1. HfSn2S4Se2 (C2/m), sheet, 1 layer: HSE06+D3(BJ) theoretical lowest direct band-gap energy E$_{dir}$ 1.668 eV, harmonic average of the effective mass of holes over crystal directions 0.250 m₀
2. (100) CuSeY$_2$ surface (Cmcm), d$_{slab}$ = 11.6 Å: vdW-DF3-opt1 (remark: doubtful: it includes the strain energy of another functional's geometry) surface energy per unit area 1.35 J m-2
3. Ba3CaSn2Sb4 (C2): PET-MAD-S 1.6 (machine-learned potential) average volume per atom 34.8 Å³/atom
4. H$_4$KNa$_3$ (Pm-3m): r2SCAN+D3(BJ) bulk modulus K 22 GPa
5. magnesium metasilicate perovskite: DD-RSH-CAM theoretical width of the largest electronic gap close to E$_F$ 10.26 eV, theoretical occupied-unoccupied gap 10.26 eV [observed: MgSiO3 (enstatite, Pbca): band gap 8.8 eV (300 K, normal-incidence specular reflectance)]
6. (110) Pt$_2$ScSi surface (Cmcm), d$_{slab}$ = 6.9 Å: r2SCAN mean nearest-neighbour distance 2.506 Å, slab thickness d between the centres of the outermost atoms 5.516 Å, shortest interatomic distance 2.360 Å
7. Nb4GaC2P (P-6m2), (11-20) surface, 6.4 Å film: HSE06 density of states within about 0.2 eV of the Fermi energy 0.454 states/eV per atom
8. Mo$_2$S$_2$SeTe (Pm), two-dimensional (2D) nanosheet, 1-layer: MACE-MPA-0+D3(BJ) (machine-learned potential) cleaving energy 0.54 J m-2